First-principles data

Compound & Space group & Method & Bulk modulus [GPa] \\
\hline
Rb$_3$SeO$_4$H & #215 & SG4 & 21 \\
PtRh$_2$Sc$_3$ & #123 & DFT (PBEsol) & 152 \\
ordered CdS$_{0.25}$Se$_{0.5}$Te$_{0.25}$ & #8 & DFT (PBEsol) & 51 \\
ordered InP$_{0.2}$As$_{0.4}$Sb$_{0.4}$ & #44 & PET-MAD-S 1.6 (machine-learned potential) & 51 \\
Co2Ni4AlGe5 & I4/mmm & PET-OMat-S (machine-learned potential) & 133 \\
ordered Pd$_4$Sn$_{0.5}$Ge$_{0.5}$ & #12 & DFT (PBEsol) & 164 \\
ScSnTe & P4/nmm & DFT-LDA & 72 \\
ordered RbMg$_{0.5}$Cd$_{0.5}$F$_3$ & #225 & PET-MAD-S 1.6 (machine-learned potential) & 68 \\